Computed values

formula & case & method & remark & result \\
\hline
gas-phase reaction Zr(NHiPr)(NMe2)3 → Zr(NH2)(NMe2)3 + propene & - & r²SCAN-D4//PBE0-D3(BJ) & not checked against measurements & reaction enthalpy at 298 K 71.7 kJ/mol \\
gas-phase reaction SeEt2 + HF → SeEtF + C2H6 & - & PBE0-D3(BJ) & not checked against measurements & reaction enthalpy at 298 K 61.8 kJ/mol; reaction entropy at 298 K and 1 bar 23 J/(mol K) \\
reaction of SiH3N(CH3)2 with Si2H6 to form CH3N(CH3)SiH2SiH3 and SiH4 in the gas phase & - & CCSD(T)//ωB97X-D3(BJ) & not checked against measurements & reaction enthalpy at 298 K 3.3 kJ/mol \\
gas-phase reaction SnH3(NEt2) → SnH4 + EtN=CHMe & - & r²SCAN-D4//PBE0-D3(BJ) & not checked against measurements & reaction enthalpy at 298 K 56.0 kJ/mol \\
gas-phase reaction CF3C(O)CCOH → OHCCCO + CF3 & - & r²SCAN+rVV10//PBE0-D3(BJ) & not checked against measurements & reaction enthalpy at 298 K 252.5 kJ/mol \\
gas-phase reaction Ru(C2H5)Cp(CO)2 + SiH3OH → Ru(OSiH3)Cp(CO)2 + C2H6 & second reactant: a molecular model of a lone silanol, in its smallest model; surface modeled: silica & PBE0-D3(BJ)//ωB97X-D3(BJ) & not checked against measurements & reaction enthalpy at 298 K -0.1 kJ/mol \\
gas-phase reaction AlMe2(OiPr) + HF → AlMeF(OiPr) + CH4 & - & r²SCAN-D4//PBE0-D3(BJ) & - & reaction enthalpy at 298 K -194.7 kJ/mol \\
the gas-phase protolysis AlH(CH3)2 + HCl → Al(CH3)2Cl + H2 & - & PW6B95-D3(BJ)//ωB97X-D3(BJ) & - & reaction enthalpy at 298 K -162.4 kJ/mol \\